DFT results

compound; system; functional; remark; result
methylated a-SiO2 (SiOCH model) with 2.8 Si-CH3 and 1.4 OH per nm²; "dicobalt hexacarbonyl tert-butylacetylene adsorbed on a full inhibitor layer of (dimethylamino)trimethylsilane (bound by SiMe3(NMe2) + H* → SiC3H9* + C2H7N; 0.7 per nm²), 1.45 nm² cell"; HSE06-D3(BJ)//r2SCAN+rVV10; "not checked against measurements; one patch of a glass that a learned potential made; the slab may have a lower form"; molecular adsorption energy (negative if bound) -0.84 eV
amorphous HfO2 with 6.7 F per nm²; reaction F* + Hf(MeCp)2Me(OMe) → OMe* + Hf(MeCp)2MeF (Hf(MeCp)2Me(OMe) = methoxo(methyl)bis(methylcyclopentadienyl)hafnium), 1.19 nm² cell, gas at 10 Pa; transition-state theory on r2SCAN+rVV10; "this method missed its lab check on sticking probabilities; one patch of a glass that a learned potential made; the saddle may be that of another motion; the slab has a lower form"; "log10 of the net rate per site in s⁻¹, ignoring competing reactions (150 °C) 0.7; log10 of the net rate per site in s⁻¹, ignoring competing reactions (250 °C) 3.4; log10 of the net rate per site in s⁻¹, ignoring competing reactions (350 °C) 3.4; log10 of the net rate per site in s⁻¹, ignoring competing reactions (450 °C) 2.5"
clean (0001) surface of ruthenium; "reaction Ru(EtCp)2 → C14H17Ru* + H* (by C-H scission; Ru(EtCp)2 = bis(ethylcyclopentadienyl)ruthenium) at a full inhibitor layer of acetone (bound by acetone → C3H5O* + ½ H2; 4.4 per nm²), less one molecule per cell,, 1.57 nm² cell"; r2SCAN+rVV10; "not checked against measurements; an unconfirmed saddle; the inhibitors move aside, over an unknown barrier"; "transition-state energy (relative to the separated reactants) -0.20 eV; activation barrier (from the adsorbed state) 0.86 eV; shift of the transition-state energy by the inhibitor (inhibited less uninhibited surface, each at its best site) 2.09 eV"
clean (110) surface of tungsten; reaction Ru(acac)3 → Ru(acac)2* + acac* (Ru(acac)3 = tris(acetylacetonato)ruthenium), 1.48 nm² cell, gas at 10 Pa; transition-state theory on r2SCAN+rVV10; "this method missed its lab check on sticking probabilities; a higher saddle may lie on the way; a lower path may exist; a structure isn't fully relaxed"; log10 of the reverse rate constant in s⁻¹ (250 °C) 3.3
clean TiN(100); "reaction Mo(CO)6 → Mo(CO)5* + CO* at a full inhibitor layer of pyrrole (bound by pyrrole → C4H4N* + ½ H2; 3.9 per nm²), 1.78 nm² cell"; rev-vdW-DF2//r2SCAN+rVV10; "not checked against measurements; the inhibitors move aside, over an unknown barrier"; reaction energy (from the separated reactants to the adsorbed products) 0.63 eV
amorphous WO3 with 4.1 OH per nm² (a model of tungsten's native oxide), carrying the product of O-H* + Mo(cht)(CO)3 → O-Mo(CO)3(cht·H)*; reaction Mo(CO)3(cht·H)* + H2 → MoH(CO)3(cht·H)* + H* (with that H on an atom that held the fragment), 1.46 nm² cell, gas at 10 Pa; transition-state theory on HSE06-D3(BJ)//r2SCAN+rVV10; "not checked against measurements; a lower path may exist; an unconfirmed saddle; one patch of a glass that a learned potential made; the precursor's own reaction is doubtful; with estimated vibrations"; log10 of the rate constant of the reaction from the adsorbed state in s⁻¹ (250 °C) -1.2
bare Cu(111); "trihydrido(trimethylamine)aluminium adsorbed on a full inhibitor layer of butanethiol (bound by BuSH → C4H9S* + ½ H2; 6.1 per nm²), less one molecule per cell,, 1.48 nm² cell"; transition-state theory on optB88-vdW//r2SCAN+rVV10; "not checked against measurements; it binds more strongly between the inhibitors; rates may be too high at low temperature; with estimated vibrations"; "log10 of the rate constant of molecular desorption in s⁻¹ (150 °C) 11.1; log10 of the rate constant of molecular desorption in s⁻¹ (250 °C) 12.1; log10 of the rate constant of molecular desorption in s⁻¹ (350 °C) 12.8"
a-Si2N2O (NH2: 1.7 nm⁻², OH: 3.4 nm⁻², NH: 3.4 nm⁻²); reaction O-H* + Hf(MeCp)2Me(OMe) → O-Hf(MeCp)2(OMe)* + CH4 (Hf(MeCp)2Me(OMe) = methoxo(methyl)bis(methylcyclopentadienyl)hafnium), 1.18 nm² cell, gas at 10 Pa; transition-state theory on optB88-vdW//r2SCAN+rVV10; "r2SCAN+rVV10 missed its lab check on sticking probabilities; its edge-sharing tetrahedra may be unusually reactive; one patch of a glass that a learned potential made; the slab has a lower form; with estimated vibrations"; log10 of the rate constant of the reaction from the adsorbed state in s⁻¹ (250 °C) 1.8
amorphous Si3N4 with 4.3 NH2 and 4.3 NH per 100 Å² of surface; "bis(ethylcyclopentadienyl)ruthenium adsorbed on a full inhibitor layer of phenol (bound by phenol → C6H5O* + H*; 1.7 per nm²), less one molecule per cell,, 1.16 nm² cell"; ωB97M-V//r2SCAN+rVV10; "not checked against measurements; one patch of a glass that a learned potential made; the slab has a lower form"; molecular adsorption energy (negative if bound) -1.36 eV
bare cubic TaN(100), distorted; "reaction MoO2Cl2 → MoO2Cl* + Cl* at a full inhibitor layer of pyridine (bound by pyridine → C5H4N* + ½ H2; 5.2 per nm²), less one molecule per cell,, 1.54 nm² cell, gas at 10 Pa"; transition-state theory on rev-vdW-DF2//r2SCAN+rVV10; "not checked against measurements; a lower path may exist; from a constrained structure, not a true saddle; its electronic state is in doubt; the ideal slab's distortion is peculiar to this cell; the top may be a constrained point on the way into the layer; with estimated vibrations"; "Arrhenius activation energy of the reaction from the adsorbed state (400 °C) 2.32 eV; log10 of the rate constant of the reaction from the adsorbed state in s⁻¹ (400 °C) -1.9; log10 of the reverse rate constant in s⁻¹ (400 °C) 1.6; log10 of the forward rate per site in s⁻¹, ignoring the reverse reaction (400 °C) -1.9"
hexagonal La2O3(0001) surface with a hydroxyl density of 10.0 OH/nm²; reaction O-H* + HfCp(NMe2)3 → O-Hf(NMe2)3* + CpH (HfCp(NMe2)3 = (cyclopentadienyl)tris(dimethylamido)hafnium), 1.20 nm² cell, gas at 10 Pa; transition-state theory on r2SCAN+rVV10; "this method missed its lab check on sticking probabilities; a lower path may exist; includes a rearrangement of the surface; other bonds change too; the slab has a lower form; the surface has many forms, and lower ones may exist; with estimated vibrations"; "log10 of the net rate per site in s⁻¹, ignoring competing reactions (150 °C) 1.7; log10 of the net rate per site in s⁻¹, ignoring competing reactions (250 °C) 0.3; log10 of the net rate per site in s⁻¹, ignoring competing reactions (350 °C) -0.6; log10 of the net rate per site in s⁻¹, ignoring competing reactions (450 °C) -1.3"
(2×1)-O/Mo(110) with 1/2 ML of O at 3-fold sites; "tricarbonyl(trimethylenemethane)ruthenium adsorbed on a full inhibitor layer of aniline (bound by aniline → C6H6N* + ½ H2; 3.9 per nm²), less one molecule per cell,, 1.82 nm² cell"; transition-state theory on optB88-vdW//r2SCAN+rVV10; "not checked against measurements; with estimated vibrations"; "Arrhenius activation energy of molecular desorption (250 °C) 0.63 eV; log10 of the rate constant of molecular desorption in s⁻¹ (150 °C) 10.0; log10 of the rate constant of molecular desorption in s⁻¹ (250 °C) 11.5; log10 of the rate constant of molecular desorption in s⁻¹ (350 °C) 12.4"